Crystal & System & Theory & Remark & Bond length d(Mo-H) [Å] & Bond length d(Mo-O) [Å] & min. Mo-Mo bond distance [Å] & Maximum Mo–Mo bond length [Å] & Bond length between surface Mo and adsorbate S [Å] \\
\hline
Mo(110) surface with a 1/2 ML (2×1) oxygen overlayer in threefold sites & surface Mo atom (bonded to H, O and 10 Mo, and to S of the adsorbate; 1.1 Å below the adsorbate-free surface's top heavy atom) beside reacted MeSH (split into CH3S (on Mo) and H (on Mo)), adsorbed at a surface density of 0.89 × 10¹⁴ per cm² & r²SCAN+rVV10 & other products may be lower & 1.85 & 2.10 & 2.66 & 3.25 & 2.51 \\